Computed values

We ran PBEsol on the (112̄0) surface plane of BaNbRhO₆ (P312, No. 149) (7.9 Å thick layer) and found that its largest spin moment on one atom is 0.325 μB.

We ran PBEsol on the (010) surface plane of TiVO₄ (P2₁/m, No. 11) (3.7 Å thick layer) and found that its largest spin moment on one atom is 0.695 μB.

When an ultrathin sheet of CrOCl (Pmmn, No. 59) (2 ML) is calculated with rev-vdW-DF2, the largest spin moment on one atom is 2.832 μB.

When the (110) surface of YbVO4 (I41/amd) (4.9 Å film) is calculated with PBEsol, the largest spin moment on one atom is 0.757 μB.

We ran PBEsol+U on ilmenite-type NiTiO₃ (remark: not the ground state) and found that its largest spin moment on one atom is 1.791 μB. In experiments on it, the ordered moment is 2.2 μB (trigonal, for Ni, 4.2 K).

We ran HISS on the (0001) surface plane of Sr₃MnN₃ (P6₃/m, No. 176) (13.0 Å thick layer) and found that its largest spin moment on one atom is 1.764 μB.

We ran PBEsol on Nb substituting for Hf (site 2 of 2) in Hf3ZrO8 (I-42m) (1 in 12) (remark: doubtful: differences from other cells or methods may come from unequal k-meshes, smearings or other settings) and found that its largest spin moment on one atom is 0.524 μB.

We ran r2SCAN+rVV10 on an ultrathin sheet of CrSCl (Pmmn, No. 59) (thickness 1 layer) and found that its largest spin moment on one atom is 2.886 μB.